DFT results

Within r²SCAN, a (112)-oriented surface of ordered Ni3Ge0.5Si0.5 [#123] (remark: on (112), C next to Ni, O to Ni and Si) is found to have a DFT-r2SCAN energy of side-by-side CO2 dissociation products of -1.55 eV.
The (0001) surface of CaBi6S9 [P-31m] was studied in r²SCAN (remark: on (0001), nearest to Bi), where its DFT-r2SCAN energy of side-by-side CO2 dissociation products equals 0.72 eV.